Simulation summary

DFT-r2SCAN run on Er3GaS6 [Cmc21], at 600 K finished: κ_L,a = 1.8 W/(m·K), κ_ph ∥ b = 1.3 W/(m·K), lattice thermal conductivity κ_l in the c direction = 1.9 W/(m·K)
r2SCAN+U run on Cu2CoO3 [Pmmn], at 300 K finished: median mean free path Λ of thermal energy carriers = 52 nm, median group velocity of heat-carrying phonons = 2.8 km s⁻¹, κ-weighted median phonon relaxation time = 18 ps
r2SCAN+rVV10 run on Ba₂HfS₅Zn [Cmc2₁] finished: square root of the per-axis mean-square displacement (MSD) of Ba at 298 K = 0.103 Å, square root of the per-axis mean-square displacement (MSD) of Zn at 298 K = 0.121 Å, square root of the per-axis mean-square displacement (MSD) of Hf at 298 K = 0.093 Å, square root of the per-axis mean-square displacement (MSD) of S at 298 K = 0.096 Å
r2SCAN+rVV10 run on Ba₃S₆ScY [R-3c] finished: specific heat at constant volume at 298 K = 0.347 J g⁻¹ K⁻¹
HSE06+SOC run on calcium selenate (CaSeO₄) [Cmce], free holes finished: Seebeck coefficient at 900 K and a carrier concentration of 1e+18 cm⁻³ = 834 μV/K, Seebeck coefficient at 900 K and a carrier concentration of 1e+19 cm⁻³ = 636 μV/K, Seebeck coefficient at 900 K and a carrier concentration of 1e+20 cm⁻³ = 438 μV/K, Seebeck coefficient at 900 K and a carrier concentration of 1e+21 cm⁻³ = 242 μV/K
r2SCAN+rVV10 run on GdNaSe₂ [R-3m], at 600 K finished: upper cut-off frequency enclosing 50% of the integrated spectral thermal conductivity κ(ω) for 100 nm grains = 68 cm⁻¹, upper cut-off frequency enclosing 90% of the integrated spectral thermal conductivity κ(ω) for 100 nm grains = 132 cm⁻¹
DFT-r2SCAN run on La₂O₅Pt₂ [P4₂/m], at 300 K finished: frequency at 50% cumulative lattice thermal conductivity = 55 cm⁻¹, frequency at 90% cumulative lattice thermal conductivity = 135 cm⁻¹
r2SCAN+SOC run on wurtzite cadmium(II) telluride [P6₃mc], conduction-band electrons finished: Seebeck coefficient at 300 K and a carrier concentration of 1e+18 cm⁻³ = -198 μV/K, Seebeck coefficient at 300 K and a carrier concentration of 1e+19 cm⁻³ = -64 μV/K
DFT-r2SCAN run on paraelectric strontium bismuth tantalum oxide [I4/mmm], Ta 4f core-level photoemission, reference: tantalum, in space group 229 finished: core-electron binding energy (CEBE) measured from the VB top = 23.45 eV, core-level shift = 1.85 eV, initial-state shift = 0.05 eV, final-state screening contribution to the chemical shift = 1.80 eV
DFT-r2SCAN run on BaGeN₄Y₂ [Cmcm], at 300 K finished: lattice thermal conductivity κ_L of an individual 100 nm crystallite along the a axis = 6.6 W/(m·K), intragranular κ_lat along the b axis (grain size 100 nm) = 3.6 W/(m·K), single-grain lattice thermal conductivity κ_l (c axis, 100 nm grain) = 4.0 W/(m·K)
DFT-r2SCAN run on AlB2-type chromium diboride finished: square root of the per-axis mean-square displacement (MSD) of Cr at 298 K = 0.055 Å, square root of the per-axis mean-square displacement (MSD) of B at 298 K = 0.059 Å
r2SCAN+SOC run on AsCa [P-62m], free holes (remark: The undoped crystal's own electrons and holes change the coefficient by 10 μV/K or more up to 10¹⁹ per cm³ at 300 K, up to 10²⁰ at 600 K and up to 10²⁰ at 900 K, and the second set's often at heavier doping and lower temperature too. Those values, of which some even have their sign reversed, hang on the gap, and on giving electrons and holes the same relaxation time. r2SCAN can close a real gap. HSE06 gives these bands a gap of 0.27 eV) finished: Seebeck coefficient at 900 K and a carrier concentration of 1e+18 cm⁻³ = -140 μV/K, Seebeck coefficient at 900 K and a carrier concentration of 1e+19 cm⁻³ = -131 μV/K, Seebeck coefficient at 900 K and a carrier concentration of 1e+20 cm⁻³ = -11 μV/K, Seebeck coefficient at 900 K and a carrier concentration of 1e+21 cm⁻³ = 79 μV/K
r2SCAN+rVV10 run on K2MgSnTe4 [I-42m] (remark: without LO-TO splitting) finished: highest optical phonon frequency at Γ = 255 cm⁻¹
r2SCAN+SOC run on N₂NiSe₂ [C2/m] (remark: The undoped crystal's own electrons and holes change the coefficient by 10 μV/K or more up to 10²⁰ per cm³ at 300 K, up to 10²⁰ at 600 K and up to 10²⁰ at 900 K, and the second set's often at heavier doping and lower temperature too. Those values, of which some even have their sign reversed, hang on the gap, and on giving electrons and holes the same relaxation time. r2SCAN usually makes a gap too narrow. HSE06 gives these bands a gap of 0.30 eV) finished: intrinsic conductivity normalised by the relaxation time τ at 300 K = 3.0 ×10¹⁸ per Ω m s, intrinsic conductivity normalised by the relaxation time τ at 600 K = 8.6 ×10¹⁸ per Ω m s, intrinsic conductivity normalised by the relaxation time τ at 900 K = 14 ×10¹⁸ per Ω m s
DFT-r2SCAN run on Cu₄O₅Pt [P2/m], at 600 K finished: upper cut-off frequency enclosing 50% of the integrated spectral thermal conductivity κ(ω) for 100 nm grains = 81 cm⁻¹, upper cut-off frequency enclosing 90% of the integrated spectral thermal conductivity κ(ω) for 100 nm grains = 199 cm⁻¹
DFT-r2SCAN run on H-type lanthanum pyrosilicate [P-1] finished: average linear CTE at 100 K = 6.3 ×10⁻⁶ K⁻¹, average linear CTE at 200 K = 9.3 ×10⁻⁶ K⁻¹, average linear CTE at 300 K = 10.5 ×10⁻⁶ K⁻¹, average linear CTE at 400 K = 11.2 ×10⁻⁶ K⁻¹, average linear CTE at 500 K = 11.6 ×10⁻⁶ K⁻¹, average linear CTE at 700 K = 12.0 ×10⁻⁶ K⁻¹
DFT-r2SCAN run on YCoB2 [Pnma], at 300 K finished: frequency at 50% cumulative lattice thermal conductivity = 107 cm⁻¹, frequency at 90% cumulative lattice thermal conductivity = 160 cm⁻¹
DFT-HSE06 run on Ba₃Dy₄O₉ [R32] finished: clamped-ion dielectric permittivity ε(∞) = 3.71, real part of the refractive index = 1.93, refractive index anisotropy (Δn) = 0.022, R (below E_g) = 0.100, electronic polarizability = 30.8 Å³ per formula unit
DFT-r2SCAN run on Ba₃O₂S [P-3m1] finished: maximum polar-mode LO frequency ω_LO = 363 cm⁻¹
DFT-r2SCAN run on LaRh₂Sn₂ [P4/nmm] finished: plasma energy ħω_p = 4.0 eV, Fermi velocity v_F (rms) = 0.45 ×10⁶ m/s, spin-summed Fermi-level DOS = 0.64 per eV per atom, λ = 0.54, transport EPC parameter = 0.56, λ_tr-weighted median phonon energy = 9.0 meV
DFT-r2SCAN run on Ca3MoO6 [P21/c] finished: square root of the per-axis mean-square displacement (MSD) of Ca at 298 K = 0.089 Å, square root of the per-axis mean-square displacement (MSD) of Mo at 298 K = 0.063 Å, square root of the per-axis mean-square displacement (MSD) of O at 298 K = 0.094 Å
DFT-r2SCAN run on AlO₆Sc₃ [R-3], at 600 K finished: lattice thermal conductivity κ_L of an individual 100 nm crystallite along the a axis = 6.6 W/(m·K), intragranular κ_lat along the b axis (grain size 100 nm) = 6.6 W/(m·K), single-grain lattice thermal conductivity κ_l (c axis, 100 nm grain) = 5.5 W/(m·K)
DFT-r2SCAN run on NaNO [P21/c] (remark: without LO-TO splitting) finished: highest optical phonon frequency at Γ = 1367 cm⁻¹
DFT-r2SCAN run on InIr₂Zr [I4/mmm] finished: ħω_ph at 50% of cumulative ρ(77 K) = 12 meV